Relaxed structures from a DFT study of interstitial H near the interface of HfO2/SiO2 on Si(001)

They can include metastable forms and reference structures, such as a clean host or a free molecule. Learned potentials proposed many of the starting structures, and made any amorphous part.

A periodic cell (H9Hf66O260Si244, charge -1), relaxed in HSE06:
579
Lattice="10.8885 10.8885 0 -10.8885 10.8885 0 1.0762 -0.3654 37.9438" pbc="T T T"
O -2.576 8.093 0.237
O -8.027 13.601 0.174
O 2.848 13.597 0.163
O -2.561 18.997 0.227
Si -1.43 9.243 0.277
Si -6.856 14.73 0.294
Si 4.03 14.716 0.271
Si -1.415 20.145 0.265
Si 1.597 1.719 0.42
Si 1.983 7.02 0.367
Si -6.779 9.38 0.434
Si 4.091 9.357 0.399
Si 1.59 12.594 0.408
Si 2.013 17.928 0.368
Si -3.693 6.95 0.505
Si -3.681 17.855 0.494
Si -1.707 3.563 0.62
Si -3.381 12.675 0.58
Si 7.516 12.668 0.566
Si -1.709 14.45 0.623
Si 0.25 19.021 1.545
Si 0.24 8.128 1.555
Si -8.059 10.933 1.625
Si 2.825 10.916 1.605
Si 5.673 13.647 1.645
Si 3.02 5.447 1.72
Si 5.628 8.182 1.735
Si -2.41 10.89 1.717
Si 8.486 10.892 1.715
Si -5.215 13.66 1.665
Si 3.03 16.33 1.707
Si -2.582 5.367 1.808
Si -5.256 8.178 1.754
Si -2.578 16.264 1.8
Si 0.102 2.749 1.858
Si 0.103 13.631 1.852
Si -1.106 6.777 3
Si -9.358 9.52 2.997
Si 1.526 9.519 2.994
Si -3.857 9.558 3.049
Si 7.03 9.557 3.036
Si 4.269 12.245 2.962
Si -6.617 12.257 2.98
Si -1.099 17.67 2.992
Si 1.559 4.144 3.07
Si -6.552 6.783 3.123
Si 4.339 6.79 3.119
Si 1.561 15.031 3.058
Si -1.105 1.279 3.192
Si -3.971 4.085 3.153
Si -1.107 12.167 3.19
Si -3.963 14.988 3.158
Si -2.543 2.693 4.433
Si 0.21 5.474 4.439
Si -7.978 8.176 4.382
Si -2.486 8.151 4.369
Si 2.91 8.178 4.38
Si -5.26 10.904 4.383
Si 5.628 10.902 4.374
Si -7.961 13.615 4.377
Si -2.54 13.585 4.432
Si 2.929 13.61 4.364
Si 0.215 16.362 4.432
Si -2.485 19.041 4.361
Si -5.248 5.45 4.529
Si -10.632 10.822 4.491
Si 0.255 10.822 4.49
Si -5.249 16.347 4.53
Si -1.16 4.078 5.767
Si 4.25 4.072 5.797
Si -3.835 6.82 5.797
Si 1.566 6.833 5.773
Si -6.605 9.53 5.755
Si -1.154 9.485 5.79
Si 4.284 9.532 5.752
Si -9.284 12.247 5.782
Si -3.908 12.241 5.774
Si 1.605 12.248 5.777
Si 6.978 12.237 5.772
Si -1.156 14.968 5.765
Si 4.248 14.954 5.793
Si -3.833 17.713 5.795
Si 1.565 17.72 5.773
Si -1.155 20.373 5.787
Si 0.211 2.716 7.124
Si 2.908 5.462 7.128
Si -5.229 8.178 7.129
Si 5.66 8.181 7.128
Si -2.527 10.875 7.106
Si 8.361 10.873 7.104
Si -5.253 13.608 7.132
Si 0.213 13.605 7.122
Si 5.635 13.605 7.131
Si 2.908 16.347 7.126
Si -2.499 5.436 7.157
Si 0.205 8.147 7.158
Si -7.938 10.894 7.154
Si 2.951 10.896 7.15
Si -2.497 16.327 7.154
Si 0.204 19.034 7.156
Si -1.176 1.35 8.465
Si -3.892 4.07 8.488
Si 1.558 4.104 8.48
Si -6.597 6.798 8.48
Si -1.147 6.796 8.528
Si 4.293 6.801 8.48
Si -9.321 9.518 8.488
Si -3.863 9.536 8.492
Si 1.57 9.52 8.488
Si 7.025 9.536 8.492
Si -1.174 12.24 8.464
Si -6.576 12.257 8.515
Si 4.312 12.257 8.514
Si -3.891 14.961 8.487
Si 1.558 14.993 8.48
Si -1.147 17.685 8.527
Si 2.95 2.775 9.827
Si -7.939 8.171 9.847
Si 2.951 8.172 9.848
Si 0.167 10.859 9.817
Si 11.055 10.858 9.818
Si -2.542 13.587 9.843
Si 8.346 13.586 9.844
Si 2.951 13.664 9.827
Si -5.243 5.436 9.851
Si 0.208 5.432 9.876
Si 5.646 5.437 9.85
Si -2.524 8.167 9.868
Si 8.364 8.167 9.868
Si -5.196 10.903 9.859
Si 5.693 10.903 9.86
Si 0.208 16.321 9.875
Si 1.559 1.369 11.061
Si 1.559 12.259 11.06
Si -1.206 4.075 11.185
Si -3.904 6.807 11.208
Si 1.584 6.812 11.206
Si 6.985 6.808 11.208
Si -6.535 9.525 11.186
Si 4.354 9.526 11.187
Si -1.206 14.964 11.184
Si 1.583 17.701 11.206
Si 4.313 4.097 11.259
Si -1.184 9.53 11.252
Si 9.704 9.529 11.253
Si -3.864 12.239 11.275
Si 7.024 12.238 11.277
Si 4.313 14.986 11.26
Si 0.172 2.645 12.421
Si -7.923 10.965 12.39
Si 2.966 10.966 12.389
Si 0.171 13.534 12.419
Si -2.553 5.454 12.561
Si 2.964 5.51 12.595
Si -5.209 8.173 12.621
Si 0.219 8.166 12.565
Si 5.68 8.173 12.622
Si -5.214 13.612 12.646
Si 5.675 13.611 12.647
Si -2.554 16.344 12.561
Si 2.964 16.399 12.595
Si 0.218 19.054 12.565
Si -2.559 10.842 12.684
Si 8.329 10.841 12.686
Si 1.529 4.036 13.692
Si -9.223 9.597 13.732
Si 1.666 9.598 13.73
Si 1.527 14.925 13.69
Si -1.16 6.809 13.914
Si -6.613 12.197 13.915
Si -1.105 12.204 13.912
Si 4.275 12.197 13.916
Si 9.784 12.203 13.913
Si -1.161 17.698 13.914
Si -6.639 6.918 14.038
Si 4.25 6.918 14.038
Si -3.881 15.006 14.012
Si 7.009 15.005 14.013
Si -3.885 9.471 14.138
Si 7.003 9.472 14.139
Si 0.042 16.062 15.049
Si 0.56 0.179 15.149
Si 2.619 2.515 15.055
Si 0.042 5.173 15.05
Si 0.56 11.069 15.148
Si 2.617 13.405 15.053
Si -2.167 2.959 15.174
Si -7.611 8.775 15.208
Si 3.277 8.775 15.206
Si -5.791 10.398 15.215
Si 5.097 10.398 15.216
Si -2.167 13.849 15.172
Si -5.037 5.763 15.303
Si 5.851 5.764 15.305
Si -2.646 7.839 15.453
Si 8.242 7.839 15.454
O 1.56 1.391 15.582
O -1.052 4.077 15.644
O 1.56 12.28 15.583
O -1.052 14.966 15.643
O -3.826 6.759 15.75
O 7.063 6.759 15.752
H 0.826 5.796 16.137
H 0.827 16.685 16.135
O 3.039 3.326 16.396
O 3.037 14.222 16.39
O 0.319 10.249 16.547
O -2.719 13.082 16.503
O 8.172 13.079 16.505
H -5.51 10.825 16.615
H 5.377 10.825 16.616
O 0.321 21.139 16.551
O 5.118 5.406 16.712
O 2.498 8.663 16.674
O 5.119 16.294 16.71
O 2.501 19.554 16.678
O -1.974 8.096 16.936
O -1.974 18.987 16.936
Si 1.292 9.371 17.524
Si 1.294 20.261 17.529
Si 2.58 3.39 17.947
Si 2.58 14.282 17.942
O -4.416 14.442 17.88
O 6.471 14.438 17.877
O -0.848 5.929 17.983
Si -3.03 13.616 17.999
Si 7.859 13.613 18.001
O -0.849 16.82 17.981
O 1.064 3.998 18.071
Si 5.312 4.651 18.118
O 1.065 14.889 18.07
Si 5.314 15.537 18.116
Si -1.095 7.517 18.185
O 0.343 8.256 18.203
Si -1.095 18.408 18.185
O 0.344 19.145 18.204
O -1.67 3.493 18.473
O 2.66 12.799 18.549
O -1.668 14.383 18.471
O 3.823 4.212 18.615
Si -0.392 4.51 18.642
O -8.233 12.799 18.562
O 3.824 15.102 18.612
Si -0.392 15.401 18.64
O -8.921 10.275 18.687
O 1.967 10.275 18.68
O -3.432 12.407 18.962
O 7.456 12.407 18.969
O -4.943 5.569 19.286
O 5.941 5.571 19.29
Si -8.829 11.662 19.526
Si 2.062 11.665 19.514
O -1.866 7.767 19.615
O -1.866 18.659 19.615
O 0.556 1.273 19.894
O 0.558 12.172 19.877
O -4.226 10.093 19.972
O 6.655 10.095 19.979
O -0.182 4.746 20.211
O -0.183 15.639 20.209
Si -3.359 11.452 20.251
Si 7.524 11.451 20.258
O -1.764 11.168 20.436
O 9.118 11.165 20.446
Si -4.509 5.204 20.807
Si -4.51 16.095 20.81
O -7.961 11.5 20.868
O 2.929 11.503 20.856
Si -0.501 11.941 21.049
Si -0.508 1.047 21.064
O -3.07 4.548 21.085
O -3.072 15.435 21.082
Si -1.691 8.006 21.215
Si -1.692 18.898 21.216
Hf -4.895 8.82 21.304
Hf 5.988 8.82 21.312
O -5.62 15.078 21.443
O 5.271 15.073 21.436
O -4.514 6.681 21.493
O 6.379 6.683 21.497
O -0.532 8.967 21.602
O -3.819 12.113 21.638
O 7.066 12.115 21.645
O -0.525 19.85 21.601
O 3.236 5.786 21.673
O 3.245 16.675 21.664
Hf -1.179 4.482 21.834
O 4.139 8.251 21.832
Hf -1.181 15.376 21.83
O -0.859 2.434 21.897
O -6.741 8.253 21.861
O -0.857 13.325 21.887
O -3.035 8.578 22.032
O 7.856 8.583 22.035
O -1.576 6.593 22.057
O 1.55 7.731 22.149
O -1.58 17.484 22.057
O 1.556 18.619 22.149
O 2.85 3.174 22.18
Si 3.878 4.4 22.204
O 2.848 14.063 22.168
Si 3.88 15.286 22.195
O 0.138 0.296 22.345
O 0.154 11.192 22.326
Si 3.013 7.223 22.363
Si 3.016 18.105 22.368
O -5.48 10.285 22.578
O 5.4 10.285 22.588
Hf -7.751 11.952 22.788
Hf 3.135 11.95 22.775
Hf 0.693 9.262 23.127
O 0.386 15.72 23.145
Hf 0.696 20.145 23.131
O 0.385 4.824 23.152
Hf -3.311 6.661 23.325
O -8.298 9.982 23.28
O 2.591 9.985 23.276
Hf -3.31 17.558 23.328
Hf -4.312 11.762 23.532
Hf 6.575 11.759 23.539
O 4.884 12.848 23.575
O -5.995 12.857 23.576
O 1.58 1.843 23.721
O 1.582 12.732 23.717
O -4.42 5.038 23.82
O 3.835 15.521 23.846
O -4.42 15.933 23.82
O 3.833 4.637 23.854
O -2.037 4.889 23.94
Hf -0.455 12.461 23.948
O -2.036 15.783 23.941
Hf -0.454 1.566 23.967
O 3.352 7.257 24.034
O -5.009 7.638 24.034
O 5.876 7.647 24.03
O -2.487 12.904 23.995
O 8.405 12.895 24.006
O 3.352 18.129 24.038
Hf -6.448 9.222 24.129
Hf 4.432 9.235 24.147
Hf 1.839 3.855 24.188
Hf 1.839 14.744 24.178
Hf -0.469 6.056 24.737
O 0.566 7.855 24.657
O -0.256 10.638 24.716
O 10.64 10.634 24.742
Hf -0.466 16.945 24.737
O 0.573 18.739 24.659
O -2.164 7.46 24.782
O -2.161 18.355 24.786
O -4.672 10.181 24.896
O 6.219 10.18 24.904
Hf 5.042 5.953 24.988
Hf -3.396 14.527 25.014
Hf 7.489 14.521 25.017
Hf 5.041 16.832 24.989
O -7.177 11.247 25.055
O 3.709 11.236 25.07
O 0.119 3.087 25.27
O 0.113 13.983 25.251
O 1.376 5.513 25.453
O -4.313 12.592 25.528
O 6.568 12.595 25.525
O 1.377 16.397 25.453
Hf -6.35 13.104 25.716
Hf 4.53 13.097 25.711
O 2.715 3.029 25.897
O 2.71 13.921 25.888
O -5.31 14.925 25.922
O 5.577 14.92 25.92
Hf 2.15 7.347 26.012
O -7.179 8.798 26.022
O 3.704 8.803 26.039
Hf 2.159 18.225 26.013
O -4.194 6.291 26.326
O 6.698 6.292 26.323
O 3.753 6.062 26.499
O -2.281 9.786 26.511
O 8.606 9.791 26.53
O 3.756 16.937 26.506
O -1.102 6.019 26.609
O -1.097 16.912 26.61
Hf -2.588 7.6 26.789
Hf 8.299 7.605 26.794
Hf 10.526 10.448 26.8
Hf -0.365 10.464 26.779
Hf -4.06 10.664 26.759
Hf 6.815 10.652 26.775
O 1.457 11.689 26.844
O 1.459 0.795 26.859
O -2.907 3.78 26.907
O 1.273 9.15 26.869
Hf -7.869 10.494 26.909
Hf 3.01 10.49 26.939
O -2.909 14.669 26.905
O 1.283 20.029 26.869
O -0.955 1.476 27.05
O -0.971 12.38 27.018
Hf 0.944 2.734 27.184
Hf 0.932 13.624 27.167
O -6.198 11.804 27.343
O 4.689 11.806 27.345
O -4.379 8.846 27.569
O 6.509 8.832 27.569
Hf -4.378 4.943 27.902
Hf -4.383 15.833 27.902
O -0.931 7.949 28.029
O -0.909 18.846 28.026
O 1.941 6.939 28.057
O 1.951 17.808 28.062
O -0.505 3.935 28.204
O -3.63 12.051 28.181
O 7.261 12.054 28.174
O -0.512 14.835 28.201
O 2.243 3.83 28.32
O 2.24 14.688 28.321
Hf -2.021 13.414 28.374
Hf 8.869 13.41 28.378
Hf 3.375 5.515 28.491
O -2.868 6.195 28.549
O -5.98 14.586 28.463
O 4.912 14.591 28.46
Hf 3.383 16.364 28.496
O -2.86 17.082 28.541
Hf -0.933 5.877 28.767
O -5.67 6.42 28.849
O 5.224 6.423 28.845
O -0.291 10.363 28.834
Hf -0.928 16.774 28.757
O -8.099 9.735 28.86
O 2.763 9.739 28.897
O 10.639 10.349 28.874
Hf 0.807 8.54 28.979
Hf 0.849 19.42 28.973
Hf -5.296 12.79 29.21
Hf 5.591 12.782 29.203
O 0.888 12.787 29.317
O 0.95 1.903 29.36
Hf -5.115 8.359 29.401
Hf 5.783 8.359 29.427
O -3.591 14.384 29.405
O 7.299 14.376 29.412
O 5.423 10.512 29.626
O -5.487 10.511 29.655
O -7.159 12.425 29.904
O 3.721 12.416 29.885
O 0.19 6.949 30.102
O 0.205 17.846 30.108
Hf 2.376 3.036 30.219
Hf 2.329 13.855 30.208
O 7.43 8.237 30.345
O -1.643 12.785 30.263
O 9.28 12.775 30.256
O 2.899 5.161 30.366
O -3.509 8.237 30.388
O 2.9 16.003 30.374
Hf -7.288 10.394 30.524
Hf 3.636 10.381 30.547
Hf -0.023 11.397 30.572
Hf 10.919 11.412 30.58
O -1.338 4.661 30.768
O -1.347 15.569 30.773
O -6.471 8.509 30.901
O 0.808 9.404 30.856
O 0.959 20.274 30.874
O 4.477 8.54 30.953
O -5.024 13.387 31.246
O 5.86 13.365 31.239
Hf -2.963 14.144 31.402
Hf 7.941 14.142 31.401
O 1.96 0.868 31.612
O 1.857 11.849 31.571
O 1.085 3.73 31.658
O 1.062 14.614 31.664
Si 7.773 8.423 31.914
O 3.552 3.466 32.038
Si -0.282 4.525 31.98
Si -3.144 8.415 31.953
Si -0.302 15.421 31.985
O -3.81 4.922 32.102
O 3.514 14.284 32.054
O -3.836 15.795 32.103
Hf 0.322 18.78 32.138
O -1.695 7.847 32.202
Hf 0.334 7.902 32.169
O -1.648 18.759 32.158
O 2.372 7.296 32.288
O -3.408 9.959 32.339
O 7.567 9.975 32.263
O -1.01 11.026 32.284
O 9.949 11.047 32.295
O 2.432 18.115 32.259
Hf 2.563 5.322 32.464
Si 4.807 13.443 32.486
Si -6.055 13.529 32.511
Hf 2.537 16.087 32.453
O 0.352 5.847 32.623
O 2.972 9.837 32.564
O -3.072 12.617 32.649
O 7.851 12.612 32.631
O 0.373 16.731 32.627
O 6.613 7.575 32.722
O -7.648 9.867 32.713
O -4.365 7.596 32.764
O 4.18 11.964 32.773
Si -2.475 11.156 32.936
Si 8.463 11.156 32.918
Si 2.649 11.363 32.94
O -6.645 12.058 32.892
O 4.744 16.851 32.949
O 4.756 6.038 33.005
Hf -6.801 7.973 32.959
Si -8.136 11.386 33.002
O -1.085 3.608 33.092
Si -4.499 5.949 33.101
Si 6.401 5.969 33.099
Hf 4.167 8.113 33.128
O -1.098 14.509 33.1
O 5.416 14.121 33.836
O -5.459 14.216 33.865
O 0.325 19.615 33.941
O 0.261 8.733 33.969
H 5.101 9.498 33.954
O 1.926 0.794 34.321
O 1.883 11.682 34.289
O 2.4 5.174 34.424
O 2.46 16.107 34.418
O -3.719 5.835 34.528
O 8.309 10.962 34.538
O -3.669 16.728 34.511
O -2.621 10.973 34.56
Si -0.896 3.442 34.746
Si -0.888 14.338 34.754
O 3.445 18.521 34.819
O 3.342 7.59 34.866
O 0.619 2.881 35.12
O 0.63 13.779 35.111
O -1.274 4.905 35.311
O -1.67 7.464 35.279
O -2.081 13.406 35.278
O 3.49 13.372 35.34
O 8.803 13.394 35.27
O -1.236 15.803 35.324
O -1.602 18.351 35.257
O 3.49 2.529 35.362
Si 2.384 6.422 35.445
Si -0.166 8.121 35.382
Si 1.951 12.82 35.443
Si 5.113 13.63 35.37
Si -5.778 13.688 35.383
Si 2.47 17.358 35.433
Si -0.112 19.029 35.366
Si 1.958 1.956 35.458
Si -2.423 6.051 35.493
O 6.226 12.44 35.538
O -4.68 12.474 35.529
Si -2.388 16.954 35.481
Si -3.07 12.148 35.567
Si 7.835 12.117 35.555
O 0.872 6.941 35.742
O 0.968 17.888 35.736
O -0.099 9.195 36.634
O 5.421 14.649 36.614
O -5.458 14.68 36.642
O -0.073 20.1 36.621
O 1.874 1.25 36.918
O 2.799 5.86 36.924
O 1.862 12.123 36.906
O 2.888 16.788 36.901
O -3.045 5.98 36.995
O -3.018 16.894 36.979
H 5.808 9.562 37.132
O -2.741 11.687 37.073
O 8.179 11.661 37.06
H -0.147 3.635 37.241
H -5.052 9.588 37.17
H -0.152 14.507 37.239
O -6.789 7.889 37.908
O 4.085 7.85 37.901
